First-principles data

Compound, Space group, Case, Method, Remark, Result
AlN, #160, at 2.5 GPa, DFT-r2SCAN, -, change in volume -1.142 %
Mg2Hg2ZnS5, R3m, "-2.25% biaxial strain in the (11-20) plane, other dimensions held", DFT-PBEsol, -, "energy relative to the unstrained cell 10.52 meV/atom; mean in-plane stress, positive in tension -3.398 GPa"
NbSi, #62, -, DFT-PBEsol, -, lowest optical phonon at the zone centre (negative if imaginary) 132.3 cm⁻¹
TaO, #129, "uniaxial strain ∥ [001]: +2.4%, transverse dimensions constant", optPBE-vdW, -, density of states within about 0.2 eV of the Fermi level 0.689 states/eV per atom; mean Fermi velocity 3.735 10⁵ m/s
ZnSiAs2, #160, (11-20)-plane biaxial strain: -1%, PET-MAD-S 1.6 (machine-learned potential), -, volume 21.5 Å³ per atom
Hf4N, #221, -2.25% strain applied along the [001] axis, DFT-HSE06, -, volume 18.2 Å³ per atom
Cs4Au2BiSb, #38, -, DFT-HSE06, without LO-TO splitting, top optical phonon 163 cm⁻¹
TaAlRu3, Cmcm, -, rev-vdW-DF2, doubtful: it includes the strain energy of another functional's geometry, energy of formation -0.39 eV per atom